Task: estimate the DD-r²SCAN result for V(Zr)–V(O) in ordered Hf0.5Zr0.5O2 (Pc) (at an O site coordinated by 1 Hf and 2 Zr (mean distance 2.11 Å), magnetic moment 1 μB in charge state +1 and 0 μB in charge state 0, metastable configuration in charge state +1) (remark: the carrier changes its orbital on the way; such barriers missed their lab check, and real ones can be far lower).
Answer: classical barrier for electron capture at charge state +1 (configuration-coordinate diagram) 2.19 eV and Marcus barrier for conduction-band electron capture by the +1 charge state 2.45 eV

Task: estimate the r²SCAN result for Ru(Ti) in rutile TiO2 (net spin moment: 2 μB for charge +2, 3 μB for charge +1) (remark: depends on the cell's size; such barriers missed their lab check, and real ones can be far lower).
Answer: classical barrier for electron capture at charge state +2 (configuration-coordinate diagram) 0.74 eV

Task: estimate the DD-r²SCAN result for Mg(Si)–Ge(Si) in 4H-SiC (first defect on the hexagonal (h) and second on the cubic (k) Si site, net magnetic moment 1 μB when the charge is -1 and 0 μB when it is -2) (remark: the pair isn't bound at some charges; from an extrapolated curve; such barriers missed their lab check, and real ones can be far lower).
Answer: hole capture barrier Eb (classical, CCD, initial charge state q = -2) 0.94 eV

Q: What does HISS give for Mo on Ga's site in β-Ga2O3 (C2/m) (on the Ga site with 6 O neighbours at a mean 2.00 Å, net spin 2 μB at charge +1 and 3 μB at charge 0) (remark: such barriers missed their lab check, and real ones can be far lower)?
A: The classical barrier for electron capture at charge state +1 (configuration-coordinate diagram) is 0.12 eV and the Marcus barrier for conduction-band electron capture by the +1 charge state is 0.12 eV.

Q: What does r²SCAN give for Li(i)–Sn(Hf) in monoclinic HfO2 (P21/c) (net spin moment: 0 μB for charge +1, 1 μB for charge 0) (remark: one charge is never the lowest (negative U); from an extrapolated curve; such barriers missed their lab check, and real ones can be far lower)?
A: The classical barrier for electron capture at charge state +1 (configuration-coordinate diagram) is 0.01 eV and the Marcus barrier for conduction-band electron capture by the +1 charge state is 0.02 eV.

Task: estimate the HISS result for a vacancy of Si next to interstitial H in α-quartz SiO2 (P3221) (net spin 1 μB at charge 0 and 0 μB at charge -1, in a metastable form at charge -1) (remark: the carrier moves to other atoms on the way, and a lower barrier may exist; one vibration describes it poorly; such barriers missed their lab check, and real ones can be far lower).
Answer: hole capture barrier Eb (classical, CCD, initial charge state q = -1) 2.11 eV and Eb (Marcus), hole capture, q = -1 0.58 eV

Q: What does DD-r²SCAN give for Ag(Al) in Al1 N1 (net spin moment: 2 μB for charge 0, 1 μB for charge -1) (remark: from an extrapolated curve; such barriers missed their lab check, and real ones can be far lower)?
A: The hole capture barrier Eb (classical, CCD, initial charge state q = -1) is 1.42 eV.

Task: estimate the HISS result for S(Si)–S(Si) in Si (net spin moment: 1 μB for charge +1, 0 μB for charge 0) (remark: depends on the cell's size; from an extrapolated curve; such barriers missed their lab check, and real ones can be far lower).
Answer: classical barrier for electron capture at charge state +1 (configuration-coordinate diagram) 0.24 eV

Q: What does HISS give for H(i)–Hf(Al) in corundum (Al2O3) (net spin moment: 0 μB for charge 0, 1 μB for charge -1) (remark: from an extrapolated curve; such barriers missed their lab check, and real ones can be far lower)?
A: The classical barrier for electron capture at charge state 0 (configuration-coordinate diagram) is 0.00 eV.

Q: What does HISS give for H(i)–Al(Si) in beta-Si3N4 (total magnetic moment 0 μB for q = 0 and 1 μB for q = -1, metastable configuration at q = 0) (remark: a lower electronic state was found; one charge is never the lowest (negative U); the carrier changes its orbital on the way; one vibration describes it poorly; from an extrapolated curve; such barriers missed their lab check, and real ones can be far lower)?
A: The classical barrier for electron capture at charge state 0 (configuration-coordinate diagram) is 0.33 eV, the Marcus barrier for conduction-band electron capture by the 0 charge state is 0.37 eV and the Eb (Marcus), hole capture, q = -1 is 0.09 eV.

Task: estimate the HSE result for V(Ga)–As(Ga) in As1 Ga1 (net spin moment: 0 μB for charge -1, 1 μB for charge -2) (remark: from an extrapolated curve; such barriers missed their lab check, and real ones can be far lower).
Answer: hole capture barrier Eb (classical, CCD, initial charge state q = -2) 2.43 eV

Q: What does HISS give for Be(Zr) in m-ZrO2 (net spin moment: 1 μB for charge -1, 0 μB for charge -2) (remark: it has rearranged away from the named sites; one charge is never the lowest (negative U); such barriers missed their lab check, and real ones can be far lower)?
A: The classical barrier for electron capture at charge state -1 (configuration-coordinate diagram) is 1.53 eV and the Marcus barrier for conduction-band electron capture by the -1 charge state is 1.74 eV.